{"formula": "LaIrIn2", "sg": "Cmcm", "xc": "SOGGA", "DOS within ~0.4 eV of E_F [states/eV per atom]": 0.519}
{"formula": "Ca10CuAg", "sg": "I4/mmm", "case": "+2.4% biaxial strain in the (110) plane", "xc": "LDA", "DOS within ~0.4 eV of E_F [states/eV per atom]": 1.059, "energy relative to the unstrained structure [meV per atom]": 6.289, "half-trace of the in-plane stress tensor (compression negative) [GPa]": 1.129}
{"formula": "cubic BaTaO₃", "sg": "#221", "xc": "rMS-RPBEl", "DOS within ~0.4 eV of E_F [states/eV per atom]": 0.238}
{"formula": "tetragonal Zr₈Pt₂AgAu", "sg": "#139", "case": "(100) in-plane biaxial strain of -2.4%, no out-of-plane cell relaxation", "xc": "HSE06", "DOS within ~0.4 eV of E_F [states/eV per atom]": 0.437, "energy relative to the unstrained structure [meV per atom]": 22.61, "half-trace of the in-plane stress tensor (compression negative) [GPa]": -7.750}
{"formula": "orthorhombic MgLaPdSi₂", "sg": "#22", "xc": "LAK", "DOS within ~0.4 eV of E_F [states/eV per atom]": 0.253}
{"formula": "monoclinic Hf₃SnSe₈", "sg": "#3", "xc": "PBEsol", "DOS within ~0.4 eV of E_F [states/eV per atom]": 0.238}
{"formula": "trigonal HfNbMoN₃", "sg": "#149", "xc": "r2SCAN", "DOS within ~0.4 eV of E_F [states/eV per atom]": 0.223}
{"formula": "monoclinic Fe₂Sb₂O₇", "sg": "#12", "xc": "PBEsol", "remark": "not the ground state", "DOS within ~0.4 eV of E_F [states/eV per atom]": 0.488, "near-E_F spin polarization [%]": -87.00, "max. atomic spin moment m_s [μB]": 3.563}
{"formula": "cubic ZnGa₃N₄", "sg": "#215", "xc": "r2SCAN", "DOS within ~0.4 eV of E_F [states/eV per atom]": 0.443, "largest normal-mode wavenumber at the simulation cell's Brillouin-zone center [cm⁻¹]": 671.8, "energy of mixing ΔE_mix (reference states: ZnN and GaN, both in space group F-43m) [meV per atom]": 21.13}
{"formula": "cubic Ga₄P₃N", "sg": "#221", "xc": "r2SCAN", "DOS within ~0.4 eV of E_F [states/eV per atom]": 0.425, "largest normal-mode wavenumber at the simulation cell's Brillouin-zone center [cm⁻¹]": 331.5}
{"formula": "half-Heusler MgCuSb", "sg": "#216", "xc": "r2SCAN", "DOS within ~0.4 eV of E_F [states/eV per atom]": 0.097, "polycrystalline shear modulus in the Voigt-Reuss-Hill approximation [GPa]": 44.72, "E_VRH [GPa]": 112.0, "elastic constant C11 [GPa]": 118.6, "elastic constant C12 [GPa]": 53.68, "elastic constant C44 [GPa]": 55.44}
{"formula": "ZrPd6Pt2", "sg": "Immm", "xc": "LDA", "DOS within ~0.4 eV of E_F [states/eV per atom]": 0.891}
{"formula": "rhombohedral Mo₃PdSe₈", "sg": "#148", "xc": "PBEsol+SOC", "DOS within ~0.4 eV of E_F [states/eV per atom]": 0.590, "max. atomic spin moment m_s [μB]": 1.243, "maximum magnitude of the site-projected orbital moment [μB]": 0.021}
{"formula": "orthorhombic Mo₂WRh₅", "sg": "#38", "xc": "rev-vdW-DF2", "DOS within ~0.4 eV of E_F [states/eV per atom]": 0.791}
{"formula": "BaZnSn", "sg": "Cmcm", "xc": "r2SCAN", "DOS within ~0.4 eV of E_F [states/eV per atom]": 0.286}
{"formula": "tetragonal NbWRu₆Si₄", "sg": "#139", "case": "at p = 4 GPa", "xc": "r2SCAN", "DOS within ~0.4 eV of E_F [states/eV per atom]": 0.453}
{"formula": "cubic RuPdP", "sg": "#216", "xc": "r2SCAN", "remark": "doubtful", "DOS within ~0.4 eV of E_F [states/eV per atom]": 0.469}
{"formula": "tetragonal TiCo₂Al₃", "sg": "#123", "xc": "HISS", "DOS within ~0.4 eV of E_F [states/eV per atom]": 0.305}
{"formula": "orthorhombic CrMo₂Pd₆Zn₃", "sg": "#65", "xc": "PBEsol+SOC", "remark": "not the ground state", "DOS within ~0.4 eV of E_F [states/eV per atom]": 0.600, "max. atomic spin moment m_s [μB]": 3.015, "maximum magnitude of the site-projected orbital moment [μB]": 0.017}
{"formula": "rhombohedral Nd₂Ir₃Pt", "sg": "#166", "xc": "MS-B86bl", "DOS within ~0.4 eV of E_F [states/eV per atom]": 1.598, "near-E_F spin polarization [%]": 65.28, "max. atomic spin moment m_s [μB]": 2.975, "energy of mixing ΔE_mix (reference states: NdPt₂ and NdIr₂, both in space group Fd-3m) [meV per atom]": 8.711}
{"formula": "monoclinic Ca₅NbO₆", "sg": "#12", "case": "+1.2% axial strain in the [100] direction", "xc": "HSE06", "remark": "doubtful: this method may have relaxed the cell to another structure than the given one", "DOS within ~0.4 eV of E_F [states/eV per atom]": 0.211}
{"formula": "hexagonal chromium diboride", "sg": "#194", "xc": "HSE06", "DOS within ~0.4 eV of E_F [states/eV per atom]": 0.218}
{"formula": "monoclinic Zr₆Al₂GaC₃", "sg": "#12", "case": "biaxial ε_∥ = -2%, (001) plane", "xc": "optB88-vdW", "DOS within ~0.4 eV of E_F [states/eV per atom]": 0.433}
{"formula": "MoTaNbAl9", "sg": "Fmm2", "xc": "r2SCAN", "DOS within ~0.4 eV of E_F [states/eV per atom]": 0.299}
{"formula": "tetragonal RhCdAuZn₃", "sg": "#139", "xc": "r2SCAN+SOC", "DOS within ~0.4 eV of E_F [states/eV per atom]": 0.272, "energy of mixing ΔE_mix (reference states: RhAu₂Zn₃ and RhCd₂Zn₃, both in space group P4/mmm) [meV per atom]": -25.26}
{"formula": "monoclinic Pb₆S₅", "sg": "#12", "xc": "WC", "DOS within ~0.4 eV of E_F [states/eV per atom]": 0.191}
{"formula": "tetragonal ordered Sn₀.₁₂₅Ge₀.₈₇₅", "sg": "#121", "xc": "PBEsol", "DOS within ~0.4 eV of E_F [states/eV per atom]": 0.434, "largest normal-mode wavenumber at the simulation cell's Brillouin-zone center [cm⁻¹]": 200.5}
{"formula": "tetragonal Al₆MoWCo₄", "sg": "#139", "xc": "MS2", "DOS within ~0.4 eV of E_F [states/eV per atom]": 0.484, "near-E_F spin polarization [%]": 20.79, "max. atomic spin moment m_s [μB]": 0.606}
{"formula": "orthorhombic Hf₂TiRh₃Ni₂B", "sg": "#38", "xc": "r2SCAN", "DOS within ~0.4 eV of E_F [states/eV per atom]": 0.425, "largest normal-mode wavenumber at the simulation cell's Brillouin-zone center [cm⁻¹]": 500.0, "energy of mixing ΔE_mix (reference states: Hf₃Rh₃Ni₂B and Ti₃Rh₃Ni₂B, both in space group P-62m) [meV per atom]": 12.76}
{"formula": "orthorhombic Pt₂PdGa", "sg": "#69", "xc": "r2SCAN", "DOS within ~0.4 eV of E_F [states/eV per atom]": 0.577}
{"formula": "Rh6ZnAgGa4", "sg": "I4/mmm", "xc": "HSE06", "DOS within ~0.4 eV of E_F [states/eV per atom]": 0.250, "energy of mixing ΔE_mix (reference states: Rh₃ZnGa₂ and Rh₃AgGa₂, both in space group P4/mmm) [meV per atom]": 18.13}
{"formula": "tetragonal Fe₂Mn₅CoAl₄", "sg": "#107", "xc": "BLYP", "DOS within ~0.4 eV of E_F [states/eV per atom]": 0.971, "near-E_F spin polarization [%]": -28.10, "max. atomic spin moment m_s [μB]": 2.756}